Simulation summary

According to r2SCAN meta-GGA, Sr2PdIn2Sn4 in I4/mmm, No. 139 has a Sr 4d partial density of states at the Fermi level per eV per Sr atom of 0.34, a Pd 4d partial density of states at the Fermi level per eV per Pd atom of 0.25, an In 5s partial density of states at the Fermi level per eV per In atom of 0.097, an In 5p partial density of states at the Fermi level per eV per In atom of 0.24, a Sn 5s partial density of states at the Fermi level per eV per Sn atom of 0.075 and a Sn 5p partial density of states at the Fermi level per eV per Sn atom of 0.40. According to r2SCAN meta-GGA, Sr2MgAg4Ge3 in P-4m2, No. 115 has a Sr 4d partial density of states at the Fermi level per eV per Sr atom of 0.56, an Ag 4d partial density of states at the Fermi level per eV per Ag atom of 0.088, a Ge 4s partial density of states at the Fermi level per eV per Ge atom of 0.031 and a Ge 4p partial density of states at the Fermi level per eV per Ge atom of 0.66. At the r2SCAN meta-GGA level, Cm3CoAl3Ge2 in P-62m, No. 189 shows a Cm 6d PDOS at E_F (states/eV/Cm atom) of 0.39, a Cm 5f PDOS at E_F (states/eV/Cm atom) of 0.035, a Co 3d partial density of states at the Fermi level per eV per Co atom of 0.71, an Al 3p partial density of states at the Fermi level per eV per Al atom of 0.16, a Ge 4s partial density of states at the Fermi level per eV per Ge atom of 0.018 and a Ge 4p partial density of states at the Fermi level per eV per Ge atom of 0.13. At the r2SCAN meta-GGA level, HfTi2Te in Pnma, No. 62 shows a Hf 5d partial density of states at the Fermi level per eV per Hf atom of 0.80, a Ti 3d partial density of states at the Fermi level per eV per Ti atom of 1.06, a Te 5s partial density of states at the Fermi level per eV per Te atom of 0.013 and a Te 5p partial density of states at the Fermi level per eV per Te atom of 0.063. According to r2SCAN meta-GGA, La2Pd9Al16 in Immm, No. 71 has a La 5d partial density of states at the Fermi level per eV per La atom of 0.55, a La 4f partial density of states at the Fermi level per eV per La atom of 0.070, a Pd 4d partial density of states at the Fermi level per eV per Pd atom of 0.12 and an Al 3p partial density of states at the Fermi level per eV per Al atom of 0.22. At the r2SCAN meta-GGA level, Cu3(PF6)F6 in Im-3m, No. 229 shows a Cu 3d partial density of states at the Fermi level per eV per Cu atom of 2.12, a P 3p partial density of states at the Fermi level per eV per P atom of 0.025 and a F 2p partial density of states at the Fermi level per eV per F atom of 0.13. At the r2SCAN meta-GGA level, Zr2TiNi2Pd2As4 in Pm, No. 6 shows a Zr 4d partial density of states at the Fermi level per eV per Zr atom of 0.23, a Ti 3d partial density of states at the Fermi level per eV per Ti atom of 0.47, a Ni 3d partial density of states at the Fermi level per eV per Ni atom of 0.16, a Pd 4d partial density of states at the Fermi level per eV per Pd atom of 0.069, an As 4s partial density of states at the Fermi level per eV per As atom of 0.004 and an As 4p partial density of states at the Fermi level per eV per As atom of 0.063. According to r2SCAN meta-GGA, HfPd5In4 in P4/mmm, No. 123 has a Hf 5d partial density of states at the Fermi level per eV per Hf atom of 0.65, a Pd 4d partial density of states at the Fermi level per eV per Pd atom of 0.19, an In 5s partial density of states at the Fermi level per eV per In atom of 0.086 and an In 5p partial density of states at the Fermi level per eV per In atom of 0.32. According to r2SCAN+rVV10, VMoS4 in P-6m2 has a V 3d partial density of states at the Fermi level per eV per V atom of 0.47, a Mo 4d partial density of states at the Fermi level per eV per Mo atom of 0.047 and a S 3p partial density of states at the Fermi level per eV per S atom of 0.032. According to r2SCAN meta-GGA, Mg6ZnIn5 in P2/m, No. 10 has a Zn 3d partial density of states at the Fermi level per eV per Zn atom of 0.007, an In 5s partial density of states at the Fermi level per eV per In atom of 0.092 and an In 5p partial density of states at the Fermi level per eV per In atom of 0.44. According to r2SCAN meta-GGA, Y4UAs5 in I4/m, No. 87 has an Y 4d partial density of states at the Fermi level per eV per Y atom of 0.24, a U 6d partial density of states at the Fermi level per eV per U atom of 0.22, a U 5f partial density of states at the Fermi level per eV per U atom of 1.23, an As 4s partial density of states at the Fermi level per eV per As atom of 0.001 and an As 4p partial density of states at the Fermi level per eV per As atom of 0.072. According to r2SCAN meta-GGA, NdRuAsO in P4/nmm, No. 129 has a Nd 5d partial density of states at the Fermi level per eV per Nd atom of 0.058, a Ru 4d partial density of states at the Fermi level per eV per Ru atom of 0.66, an As 4s partial density of states at the Fermi level per eV per As atom of 0.002, an As 4p partial density of states at the Fermi level per eV per As atom of 0.11 and an O 2p partial density of states at the Fermi level per eV per O atom of 0.014. According to r2SCAN meta-GGA, CaGd2Cu2Al7 in R-3m has a Ca 3d partial density of states at the Fermi level per eV per Ca atom of 0.32, a Gd 5d partial density of states at the Fermi level per eV per Gd atom of 0.69, a Gd 4f partial density of states at the Fermi level per eV per Gd atom of 0.032, a Cu 3d partial density of states at the Fermi level per eV per Cu atom of 0.062 and an Al 3p partial density of states at the Fermi level per eV per Al atom of 0.23. At the r2SCAN meta-GGA level, Rh7Bi4S4 in C2/m shows a Rh 4d partial density of states at the Fermi level per eV per Rh atom of 0.67, a Bi 6s partial density of states at the Fermi level per eV per Bi atom of 0.10, a Bi 6p partial density of states at the Fermi level per eV per Bi atom of 0.33 and a S 3p partial density of states at the Fermi level per eV per S atom of 0.21. According to r2SCAN meta-GGA, Ni2Pd6Zn in Fmmm, No. 69 has a Ni 3d partial density of states at the Fermi level per eV per Ni atom of 1.52, a Pd 4d partial density of states at the Fermi level per eV per Pd atom of 0.51 and a Zn 3d partial density of states at the Fermi level per eV per Zn atom of 0.014. At the r2SCAN meta-GGA level, Gd2Ir3Al9 in Cmcm, No. 63 shows a Gd 5d partial density of states at the Fermi level per eV per Gd atom of 0.57, a Gd 4f partial density of states at the Fermi level per eV per Gd atom of 0.029, an Ir 5d partial density of states at the Fermi level per eV per Ir atom of 0.27 and an Al 3p partial density of states at the Fermi level per eV per Al atom of 0.20. At the r2SCAN meta-GGA level, LuCo4B4 in P4_2/nmc, No. 137 shows a Lu 5d partial density of states at the Fermi level per eV per Lu atom of 0.26, a Lu 4f partial density of states at the Fermi level per eV per Lu atom of 0.003, a Co 3d partial density of states at the Fermi level per eV per Co atom of 0.49 and a B 2p partial density of states at the Fermi level per eV per B atom of 0.14. At the r2SCAN meta-GGA level, CoRh2Al4 in P4/mmm, No. 123 shows a Co 3d partial density of states at the Fermi level per eV per Co atom of 0.49, a Rh 4d partial density of states at the Fermi level per eV per Rh atom of 0.35 and an Al 3p partial density of states at the Fermi level per eV per Al atom of 0.27. At the r2SCAN+rVV10 level, In12SnBi7 in R-3, No. 148 shows an In 5s partial density of states at the Fermi level per eV per In atom of 0.10, an In 5p partial density of states at the Fermi level per eV per In atom of 0.20, a Sn 5s partial density of states at the Fermi level per eV per Sn atom of 0.11, a Sn 5p partial density of states at the Fermi level per eV per Sn atom of 0.25, a Bi 6s partial density of states at the Fermi level per eV per Bi atom of 0.026 and a Bi 6p partial density of states at the Fermi level per eV per Bi atom of 0.55. According to r2SCAN+rVV10, EuOI in P4/nmm has a Eu 5d partial density of states at the Fermi level per eV per Eu atom of 0.036, a Eu 4f partial density of states at the Fermi level per eV per Eu atom of 1.23, an O 2p partial density of states at the Fermi level per eV per O atom of 0.17 and an I 5p partial density of states at the Fermi level per eV per I atom of 0.59. According to r2SCAN meta-GGA, Li2BaAl2Ge2 in R-3m has a Ba 5d partial density of states at the Fermi level per eV per Ba atom of 0.35, an Al 3p partial density of states at the Fermi level per eV per Al atom of 0.065, a Ge 4s partial density of states at the Fermi level per eV per Ge atom of 0.023 and a Ge 4p partial density of states at the Fermi level per eV per Ge atom of 0.12. At the r2SCAN meta-GGA level, La5Ir2Ag in I4/mcm, No. 140 shows a La 5d partial density of states at the Fermi level per eV per La atom of 1.15, a La 4f partial density of states at the Fermi level per eV per La atom of 0.12, an Ir 5d partial density of states at the Fermi level per eV per Ir atom of 0.23 and an Ag 4d partial density of states at the Fermi level per eV per Ag atom of 0.039. According to r2SCAN meta-GGA, FeCoGaAl in I-4m2, No. 119 has a Fe 3d partial density of states at the Fermi level per eV per Fe atom of 0.38, a Co 3d partial density of states at the Fermi level per eV per Co atom of 0.37, a Ga 4s partial density of states at the Fermi level per eV per Ga atom of 0.007, a Ga 4p partial density of states at the Fermi level per eV per Ga atom of 0.094 and an Al 3p partial density of states at the Fermi level per eV per Al atom of 0.078. At the r2SCAN meta-GGA level, Ca2Ag4In3 in Cmce, No. 64 shows a Ca 3d partial density of states at the Fermi level per eV per Ca atom of 0.37, an Ag 4d partial density of states at the Fermi level per eV per Ag atom of 0.049, an In 5s partial density of states at the Fermi level per eV per In atom of 0.054 and an In 5p partial density of states at the Fermi level per eV per In atom of 0.57.